Ru2CuO6 (#136), neutral hydrogen at an interstitial site, 36-atom simulation cell, with respect to the elemental phases
functional: PET-OMAD-S (machine-learned potential)
defect formation enthalpy ΔHf: -1.0 eV

Y4Zn3In (#166), neutral vacant zinc site (8-fold site), 32-atom simulation cell, with respect to the elemental phases
functional: r2SCAN+SOC
remark: doubtful: it includes the strain energy of another functional's geometry
defect formation enthalpy ΔHf: 1.6 eV

MgInBi (#216), neutral bismuth antisite on the indium site, 24-atom simulation cell, with respect to the elemental phases
functional: r2SCAN meta-GGA
remark: doubtful
defect formation enthalpy ΔHf: 0.7 eV

Al3PAsSb (#156), neutral vacant arsenic site (site 1 of 2), 48-atom simulation cell, with respect to the elemental phases
functional: BEEF-vdW
remark: doubtful
defect formation enthalpy ΔHf: 3.9 eV